DFT results

Within r2SCAN meta-GGA, orthorhombic rhodium silicide is found to have a formation energy from the elements of -0.84 eV/atom. When RhSi (P213) is measured, the formation enthalpy is -122.17 kJ/mol.